Compound; Space group; System; Method; Result
double perovskite NaLa2TaO6; -; (001) biaxial strain, ε = -0.5%; hybrid DFT (HSE06); "calculated minimum direct energy gap 5.890 eV; E_strain 0.540 meV atom⁻¹; ⟨σ∥⟩ (tension positive) -1.038 GPa"
trigonal Al3LuSc2O9; P3m1; -; HLE17; calculated minimum direct energy gap 2.177 eV
CS2; Pnma; at 1.5 GPa; r²SCAN0; calculated minimum direct energy gap 4.399 eV
C2N2Se; Cmce; at 4 GPa; r²SCAN+rVV10; calculated minimum direct energy gap 3.342 eV